First-principles data

* HgTcO4F (C2/m): r²SCAN+rVV10 hole density of states mass 3.2 m_e, effective density of valence states at 300 K 1.5e+20 per cm³, distance to the next valence band 0.27 eV
* CuAlTe2 (Pm): r²SCAN+rVV10 hole density of states mass 0.90 m_e, effective density of valence states at 300 K 2.1e+19 per cm³, distance to the next valence band 0.04 eV
* Hg3CrO2F6 (C2/m): r²SCAN+U+rVV10 hole density of states mass 9.3 m_e, effective density of valence states at 300 K 7.1e+20 per cm³, distance to the next valence band of its spin 0.05 eV
* Tc3Se4Cl (P-1): r²SCAN+rVV10 hole density of states mass 0.67 m_e, effective density of valence states at 300 K 1.4e+19 per cm³, distance to the next valence band 0.10 eV